Formula & Space group & Functional & Result \\
\hline
W₄Ru₃Ir & No. 42 & DFT (PBEsol) & density of states within about 0.2 eV of the Fermi level 0.964 states/eV per atom \\
Zn₅In₂O₈ & No. 119 & SevenNet-0 (machine-learned potential) & lowest optical phonon at the zone centre (negative if imaginary) 42.27 cm⁻¹ \\